DFT results

r2SCAN gives Pt5Cu2Ge in #55 a density of 17.07 g/cm³, an energy above competing phases of 11 meV/atom, a cohesive energy of 5.26 eV/atom and a states at Fermi level of 0.65 per eV per atom.
r2SCAN gives the (01-15) surface of Ag2ZrTeO6 in R-3 (remark: may be polar) a surface energy of 1.22 J/m2.
r²SCAN+rVV10, from the optical spectrum predicts that Al3Se4 in #215 has a plasma energy of the free electrons of 3.95 eV.
AMSET without the carriers' screening of phonons (r²SCAN's bands fitted to HSE06's, with spin-orbit coupling) gives gallium monoxide in #44 a share of polar phonons in the pure crystal's scattering of electrons at 900 K of 94 %, a ratio of the best axis's peak power factor with electrons at 900 K by AMSET to the worst axis's at that doping of 1.5, a peak power factor with electrons at 900 K by AMSET along the best axis of 4.2 μW/(cm K²), a conductivity with 10¹⁹ electrons per cm³ at 900 K by AMSET of 30 S/cm and a mobility with 10¹⁹ electrons per cm³ at 900 K by AMSET of 19 cm²/(V s).
r²SCAN+rVV10 predicts that Zr3HgO in #63 has a density of 9.08 g/cm³, an energy above competing phases of 6 meV/atom, a cohesive energy of 5.62 eV/atom and a states at Fermi level of 0.53 per eV per atom.
r²SCAN+rVV10 predicts that a (0001) slab of La2Ni2Te in #187 (without spin polarization) has a work function of 4.77 eV.
Meep, on r²SCAN gives Nd2Co2Al in Immm a wire grid's extinction ratio at 193 nm of 12.9 dB and a wire grid's transmittance at 193 nm of 25 %.
r2SCAN gives TiPt2 in Immm a formation energy of -0.95 eV/atom.
HSE06 gives Ca2ZnP2 in #36 a computed least direct gap of 2.00 eV.
r2SCAN gives ZrMn6Si6 in #191 a bulk modulus of 173 GPa.
r²SCAN+rVV10 gives a (110) slab of CuGaTeS in #24 a surface energy of 0.51 J/m2.
r2SCAN gives a (123) slab of La3Mg7Tl4 in #71 a surface energy of 0.82 J/m2.